First-principles data

hexagonal lanthanum trichloride
functional: r²SCAN
energy of formation: -2.8 eV/atom
measured: formation enthalpy -1071 kJ/mol (hexagonal)

monoclinic Pb3CdSe4 (space group No. 12)
functional: MACE-MPA-0 (machine-learned potential)
volume: 28 Å³/atom